| formula | symmetry | system | functional | remark | lowest principal value of the saddle's elastic dipole less the ground state's orientation average (positive if it expands the crystal) [eV] | middle principal value of the saddle's elastic dipole less the ground state's orientation average (positive if it expands the crystal) [eV] | highest principal value of the saddle's elastic dipole less the ground state's orientation average (positive if it expands the crystal) [eV] |
|---|---|---|---|---|---|---|---|
| Mo | Im-3m, cubic | vacancy-mediated gold diffusion on the molybdenum sublattice, path: the lowest for long-range travel | PBEsol | this method missed its lab check | -3.2 | 1.1 | 4.2 |
| 4H-SiC | - | interstitial calcium (Caᵢ) diffusion, path: the lowest for long-range travel within one plane, charge +2 | r²SCAN | a rival form or path lies close; not checked against measurements | -1.6 | 0.1 | 22.1 |